Calculations on a (101)-oriented surface of Ni₄Co₂Zr (#139) (3.7 Å film) with r2SCAN yield a work function of 4.90 eV.
Calculations on Zn₂IrY₈ (#12) with HSE06 yield a calculated band gap of 0.00 eV.
Calculations on a (112̄0)-oriented surface of In₃Pd₄Mg₂ (#164) (9.1 Å film) with PBEsol yield a work function of 4.35 eV.
With WC, we obtain for GaY₂Ge₂ (#12) a density of states within about 0.4 eV of the Fermi level of 0.481 states/eV per atom.
With r2SCAN, we obtain for a gallium substitutional on germanium in Ag₂BaGeSe₄ (#23) (1 in 4) a substitution energy of -0.72 eV.
Calculations on a (101)-oriented surface of MgBa (#123) (12.1 Å film) with LDA yield a work function of 1.69 eV.
With PBEsol, we obtain for Sc₅SbSe₄ (#71) a formation energy of -1.53 eV per atom.
With SOGGA, we obtain for a neutral aluminum-site vacancy in Al₂CoLaMg (#123) (30-atom cell) a density of states within about 0.4 eV of the Fermi level of 0.542 states/eV per atom.